Simulation summary

[r²SCAN] diffusion of Sb along the Σ11 (113)[1-10] symmetric tilt GB in fcc Rh (remark: this method missed its lab check): ΔE_seg (reference: most stable solute site in bulk Rh, negative = segregation favored) = -0.31 eV